First-principles data

Q: What does DFT-r2SCAN give for Ni₂TiCa (No. 123)?
A: The volume per atom is 16.3 Å3/atom.

Task: estimate the DFT-PBEsol result for chalcopyrite silver aluminium diselenide (No. 122) (+1% uniaxial strain along [001]) (remark: doubtful).
Answer: static k value 9.6